Computed values

Co₄Rh₃Ir₂ [C2/m, No. 12] by r2SCAN meta-GGA => occupation n_3d per Co atom 7.6, occupied Co 3d band center relative to the Fermi level -2.81 eV, occupation n_4d per Rh atom 8.3, occupied Rh 4d band center relative to the Fermi level -3.19 eV, occupation n_5d per Ir atom 7.9, occupied Ir 5d band center relative to the Fermi level -3.66 eV